Computed values

| formula | case | theory | ⟨d(P–O)⟩ over 2 O neighbors of the defect P [angstrom] | bond length r(O–O) in the defect center [angstrom] |
|---|---|---|---|---|
| zircon-type ZrSiO$_4$ | pair made of a P substitutional on Si and a Zr monovacancy, charge state -1, C1 symmetry | RPBE at r2SCAN's lattice | 1.518 | 1.497 |